With GGA-PBEsol, we obtain for W3ZrTi2N6 [P4/mmm] a formation enthalpy of -0.94 eV per atom.
With PET-OMat-S (machine-learned potential), we obtain for Mo8NbW intermetallic [No. 2] a formation enthalpy of -0.04 eV per atom.